DFT results

Q: What does PET-MAD corrected by r2SCAN, by classical dynamics give for Mg3Na2K2H10 (I4/mmm) (element: Na, temperature: 600, vacancies: 2) (remark: an upper limit)?
A: The log10 of Na's tracer diffusion coefficient (or its upper limit) at 600 K with 2% of its sites empty, in dynamics under a potential corrected by DFT is -5.82 cm²/s and the log ionic conductivity of Na (or its upper limit) at 600 K with 2% of its sites empty is -1.40 log₁₀ of S/cm.

Q: What does PET-MAD corrected by r2SCAN+rVV10, by classical dynamics give for sodium yttrium chloride (Fddd) (element: Na, temperature: 600, vacancies: 2)?
A: The log10 of Na's tracer diffusion coefficient (or its upper limit) at 600 K with 2% of its sites empty, in dynamics under a potential corrected by DFT is -5.89 cm²/s and the log ionic conductivity of Na (or its upper limit) at 600 K with 2% of its sites empty is -1.25 log₁₀ of S/cm.